Calculated properties

Q: What does r2SCAN give for orthorhombic BaMnTaN3 (Pnma)?
A: The ΔE_f is -1.11 eV per atom.

Q: What does r2SCAN+rVV10 give for CdBiAs (I212121)?
A: The ΔE_f is -0.03 eV per atom.

Task: estimate the r2SCAN result for trigonal Ag2InAlO4 (P3).
Answer: ΔE_f -1.66 eV per atom

Task: estimate the r2SCAN result for trigonal Ba3As2 (P-3m1) (spin-restricted).
Answer: ΔE_f -1.32 eV per atom

Q: What does HSE06 give for triclinic (NH4)2K3Al4TaF22 (P1)?
A: The ΔE_f is -2.75 eV per atom.

Task: estimate the r2SCAN+U result for triclinic Ni3MoO6 (P-1).
Answer: ΔE_f -1.50 eV per atom

Task: estimate the r2SCAN result for trigonal Th2HfO6 (P-3m1).
Answer: ΔE_f -3.98 eV per atom

Task: estimate the r2SCAN result for K4Sr4PtTi3Ru4O24 (P-43m).
Answer: ΔE_f -2.19 eV per atom

Task: estimate the r2SCAN+rVV10 result for rhombohedral AuGe2SiAs3 (R3m).
Answer: ΔE_f 0.07 eV per atom

Task: estimate the r2SCAN result for triclinic Li4NbO5 (P-1).
Answer: ΔE_f -2.32 eV per atom

Q: What does r2SCAN give for cubic Co2IrSn (F-43m)?
A: The ΔE_f is 0.05 eV per atom.

Task: estimate the r2SCAN result for W4Tc (I4/m).
Answer: ΔE_f 0.03 eV per atom

Q: What does r2SCAN+rVV10 give for monoclinic Ge3S5 (C2/c)?
A: The ΔE_f is -0.29 eV per atom.

Q: What does r2SCAN give for monoclinic HoMnFeGeC (C2/m)?
A: The ΔE_f is -0.41 eV per atom.

Task: estimate the r2SCAN result for Ti5Si2C3 (R-3m).
Answer: ΔE_f -0.90 eV per atom

Q: What does r2SCAN give for KPd6TiS8 (Pm-3)?
A: The ΔE_f is -0.71 eV per atom.